Calculated properties

According to r2SCAN, the (11-1) surface of Ag2CoO5 in C2/c has a WF of 6.38 eV.

At the r2SCAN level, the niobium tin carbide MAX phase(0001) surface shows a WF of 4.84 eV.

According to r2SCAN+rVV10, the (0001) surface of Hf2AsTe2 in R-3m has a WF of 4.87 eV.

At the r2SCAN+rVV10 level, the La4N3(10-1) surface in C2/m shows a WF of 2.92 eV.

At the r2SCAN level, the (112) surface of Ni8ZnSi2 in C2/m (no spin) shows a WF of 5.01 eV.

At the r2SCAN level, the UPd2Al3(21-31) surface in P6/mmm shows a WF of 4.03 eV.

At the r2SCAN level, the Nb5W3(10-11) surface in R-3m shows a WF of 3.51 eV.

At the r2SCAN level, the Y4N3(0001) surface in R-3m shows a WF of 4.33 eV.

According to r2SCAN, the VCrB4(10-13) surface in P6/mmm has a WF of 4.77 eV.

At the r2SCAN level, the (21-30) surface of LaNi3Cu2 in P6/mmm (no spin) shows a WF of 3.51 eV.

According to r2SCAN, the Mn2Ga2Ge(101) surface in C2/m has a WF of 4.38 eV.

At the r2SCAN level, the ZrCoBC(001) surface in P4/nmm shows a WF of 4.10 eV.